First-principles data

Compound & Symmetry & System & Method & Remark & Defect formation energy [eV] \\
\hline
Sr$_4$Zn$_3$Ga & No. 25 & neutral Zn vacancy (V$_{Zn}$) (site 1 of 3), 32-atom host supercell, chemical potentials taken from the elemental phases & rev-vdW-DF2 & doubtful: it includes the strain energy of another functional's geometry & 0.77 \\
PbSnTe$_2$ & No. 160 & neutral Te-on-Sn antisite defect (Te$_{Sn}$), 28-atom host supercell, chemical potentials taken from the elemental phases & DFT (PBEsol) & - & 1.30 \\